First-principles data

Ti-Ir-Co-Al compound Ti₂IrCo₂Al [Amm2, orthorhombic], (010) surface, 7.5 Å thick | PBEsol | surface energy 2.3 J/m²